First-principles data

## LuCuSi in P-6m2
DFT-r2SCAN results
bulk modulus B: 91 GPa

## Zr3Os in I222
DFT-r2SCAN results
bulk modulus B: 126 GPa

## Rh2O3(II)-type aluminium oxide
DFT-r2SCAN results
bulk modulus B: 256 GPa
lab value: Al2O3 (phase not stated): bulk modulus 255 GPa

## CsUO3Cl in P21/m
DFT-r2SCAN results
bulk modulus B: 25 GPa

## Hf2NiAl3 in R-3m
DFT-r2SCAN results
bulk modulus B: 141 GPa

## BaAg2S2 in P-3m1
r²SCAN+rVV10 results
bulk modulus B: 59 GPa

## Ta2ReCo in Fm-3m
DFT-r2SCAN results
bulk modulus B: 250 GPa

## Na3BiMg2O6 in C2/m
DFT-r2SCAN results
bulk modulus B: 100 GPa

## LaAuSb in P63/mmc
DFT-r2SCAN results
bulk modulus B: 70 GPa

## GdPt in Pnma
DFT-PBE results
bulk modulus B: 98 GPa

## ReCoIr6 in P4/nmm
DFT-r2SCAN results
bulk modulus B: 348 GPa

## Hf3Co7B2 in R-3m
DFT-PBE results
bulk modulus B: 217 GPa

## BaMnGe in P4/nmm
DFT-r2SCAN results
bulk modulus B: 30 GPa

## PtAuZn2 in P4/mmm
DFT-PBE results
bulk modulus B: 139 GPa

## HfVGe in P4/nmm
DFT-r2SCAN results
bulk modulus B: 166 GPa

## ThClF3 in C2/m
r²SCAN+rVV10 results
bulk modulus B: 63 GPa

## Nb6AuCd in R-3m, spin polarization neglected
DFT-r2SCAN results
bulk modulus B: 171 GPa

## CaIrP in I41md
DFT-r2SCAN results
bulk modulus B: 123 GPa

## Re2BeSi3 in I41md
DFT-r2SCAN results
bulk modulus B: 253 GPa

## In2BiPo2 in P-3m1
r²SCAN+rVV10 results
bulk modulus B: 23 GPa

## RhIrSb2 in P21/m, spin polarization neglected
DFT-r2SCAN results
bulk modulus B: 153 GPa

## WC-type vanadium mononitride in P-6m2
DFT-PBE results
bulk modulus B: 334 GPa
lab value: VN (B1, Fm-3m): bulk modulus 268 GPa (film on MgO substrate, may not reflect bulk value)

## RbScF4 in Cmc21
r²SCAN+rVV10 results
bulk modulus B: 36 GPa

## EuRu2 in Fd-3m
DFT-r2SCAN results
bulk modulus B: 141 GPa

## CsAu2Hg2 in I4/mmm
r²SCAN+rVV10 results
bulk modulus B: 44 GPa

## AuCu3-type YPt3
DFT-PBE results
bulk modulus B: 170 GPa

## TiFeB in P-62m
DFT-PBE results
bulk modulus B: 243 GPa

## CaHfN2 in R-3m
DFT-r2SCAN results
bulk modulus B: 181 GPa

## Ho2Ir7 in R-3m
DFT-PBE results
bulk modulus B: 222 GPa

## HfTa7WCu in P4/nmm
DFT-r2SCAN results
bulk modulus B: 196 GPa

## galena (lead sulphide) in Fm-3m
DFT-r2SCAN results
bulk modulus B: 58 GPa
lab value: bulk modulus 62.8 GPa (rocksalt (B1))

## RbAuSeS in Pmc21
r²SCAN+rVV10 results
bulk modulus B: 29 GPa